First-principles data

compound; case; theory; remark; result
bare alpha-Al2O3 (0001); "surface O atom (bonded to 3 Al, and to Al of the adsorbate; 0.2 Å below the adsorbate-free surface's top heavy atom; one of 3 alike) beside reacted AlMe2(OiPr) (split into C4H10AlO (on Al and O) and CH3 (on Al)), θ = 0.73 nm⁻²"; HSE06 ΔSCF on r²SCAN+rVV10 geometries; "its lab check passed, but had no case like this; other products may be lower"; "O 1s binding energy (referenced to the vacuum level of the adsorbate-free surface, calibrated to one measured line) 536.22 eV; ΔBE(O 1s) vs. the substrate peak 0.98 eV"
hydroxylated monoclinic HfO2(-111) surface (2.3 terminal OH/nm², 2.3 bridging OH/nm²); "O atom (in C2F3O2; bonded to C, and to Hf of the surface; one of 2 alike) of reacted CF3COOH (split into C2F3O2 (on Hf) and H (on O)), θ = 0.76 nm⁻²"; HSE06 ΔSCF on r²SCAN+rVV10 geometries; "its lab check passed, but had no case like this; other products may be lower"; "O 1s binding energy (referenced to the vacuum level of the adsorbate-free surface, calibrated to one measured line) 537.69 eV; ΔBE(O 1s) vs. the substrate peak 2.50 eV"
clean surface of InGaZnO4 in the amorphous phase; "surface O atom (bonded to 2 Si of the adsorbate; 0.7 Å above the adsorbate-free surface's top heavy atom) beside reacted Si2H6 (split into H3OSi (with O from the slab, with no bond to the surface) and SiH3 (on O)), θ = 0.86 nm⁻²"; r²SCAN ΔSCF on r²SCAN+rVV10 geometries; "its lab check passed, but had no case like this; one small patch, and a learned potential made the glass; other products may be lower"; "O 1s binding energy (referenced to the vacuum level of the adsorbate-free surface, calibrated to one measured line) 537.60 eV; ΔBE(O 1s) vs. the substrate peak 1.56 eV; initial-state contribution to the substrate-referenced oxygen 1s binding-energy shift 0.08 eV; core-hole screening contribution to the O 1s BE shift relative to the substrate signal 1.48 eV"
bare NiAl(110); O atom (bonded to H, and to 2 Al and Ni of the surface) of intact adsorbed OH, coverage 1.08 per nm²; RPBE ΔSCF on r²SCAN+rVV10 geometries; its lab check passed, but had no case like this; binding energy of the O 1s photoemission line (zero at the Fermi level, calibrated using one measured line) 532.28 eV
gaseous tetrafluorooxotungsten (WOF4); O atom (bonded to W), isolated-molecule calculation; HSE06 ΔSCF on r²SCAN+rVV10 geometries; its lab check passed, but lacked some of these elements; "O 1s binding energy (referenced to the vacuum level, calibrated to one measured line) 539.81 eV; EB(O 1s) − EB(O 1s of O bonded to 2 H in gas-phase H2O) -0.09 eV"
gaseous 4-methylamino-3-penten-2-one (Hacnac); "O atom (bonded to C; accepting an H bond from N), isolated-molecule calculation"; RPBE ΔSCF on r²SCAN+rVV10 geometries; -; "O 1s binding energy (referenced to the vacuum level, calibrated to one measured line) 535.99 eV; EB(O 1s) − EB(O 1s of O bonded to 2 H in gas-phase H2O) -3.91 eV"
(101) face of alpha-cristobalite SiO2 carrying 4.9 hydroxyls per square nanometre as single silanols; "surface O atom (bonded to Si, and to Si of the adsorbate; 0.4 Å below the adsorbate-free surface's top heavy atom) beside the adsorbed product of the step O-SiMe3* + H → O-SiMe2(CH2)* + H2 (earlier: SiMe3(NMe2) binds at O-H and loses NMe2 as HNMe2), θ = 0.61 nm⁻²"; HSE06 ΔSCF on r²SCAN+rVV10 geometries; "its lab check passed, but had no case like this; the product may have lower forms"; "O 1s binding energy (referenced to the vacuum level of the adsorbate-free surface, calibrated to one measured line) 537.44 eV; ΔBE(O 1s) vs. the substrate peak -0.52 eV"
surface-hydroxylated m-ZrO2(-111) (4.5 OH_br/nm²); "surface O atom (bonded to 2 H and Zr; donating an H bond to S; 0.5 Å above the adsorbate-free surface's top heavy atom) beside reacted HexSH (split into C6H13S (on Zr) and H (on O)), θ = 0.75 nm⁻²"; PBEsol ΔSCF on r²SCAN+rVV10 geometries; "its lab check passed, but had no case like this; other products may be lower"; "O 1s binding energy (referenced to the vacuum level of the adsorbate-free surface, calibrated to one measured line) 537.86 eV; ΔBE(O 1s) vs. the substrate peak 3.03 eV"